Calculated properties

formula & space group & system & theory & computed VBM–CBM gap [eV] \\
\hline
Pb4GaTaO8 & Cmmm & at 6 GPa & OFR2 & 1.7 \\
ordered LiBa$_{0.5}$Sr$_{0.25}$Ca$_{0.25}$P & C2/m, monoclinic & - & DFT (LDA) & 0.8 \\
MgTaAu$_{6}$ & P4/mmm, tetragonal & (100)-plane biaxial strain: +2.4% & hybrid DFT (HSE06) & 0.0 \\
SrFeCr2O8 & P-3m1 & +2% uniaxial strain along [11-20] & DFT (LDA) & 0.0 \\
Hf$_{5}$SnN$_{8}$ & F$\bar{4}$3m, cubic & - & GLLB-SC & 2.4 \\
Y4HfAu5 & P4/mmm & on the lattice of Y4HfRh5 & TASK & 0.0 \\
W$_{2}$VSnS$_{8}$ & Imm2, orthorhombic & - & rVV10 & 0.0 \\
CuTiNS & R$\bar{3}$m, rhombohedral & at a pressure of 4 GPa & DFT (r2SCAN) & 0.0 \\